DFT results

According to PBE0, Cs3AsO4 in Imm2 has a theoretical least direct gap of 5.67 eV and a density of 4.56 g/cm³. According to r2SCAN, ZnCl$_2$ in Pna2$_1$, No. 33 has an electronic permittivity of 2.98.